crystal, space group, system, theory, result
F6NiPb, "R-3, No. 148", "point defect Sn_Pb, on 1 of 4 sublattice sites", HSE, calculated widest gap in the density of states around EF 3.215 eV; calculated E_gap (HOMO-LUMO) 3.215 eV; total spin magnetic moment of the cell 8 Bohr magnetons; maximum local spin moment 1.797 Bohr magnetons
STe7W4, "Pm, No. 6", -, r²SCAN0, calculated widest gap in the density of states around EF 1.838 eV; calculated E_gap (HOMO-LUMO) 1.838 eV